Computed values

When interstitial Cl in Ga7AlAs8 (space group F-43m) (an ordered alloy) is calculated with DD-RSH-CAM, the distance from the Cl atom to its nearest neighbour, Al (charge +1) is 2.18 Å and the distance from the Cl atom to its nearest neighbour, Al (charge -1) is 2.27 Å.